Computed values

tetragonal Mo₂B / PBEsol+DMFT / max. long-lived d moment (PM state): 0.095 μ_B / largest equal-time local magnetic moment of any d shell: 1.735 μ_B / quasiparticle mass renormalization: 1.097
FeMn3Pd3 (space group P1) / PBEsol+DMFT / max. long-lived d moment (PM state): 3.737 μ_B / largest equal-time local magnetic moment of any d shell: 3.853 μ_B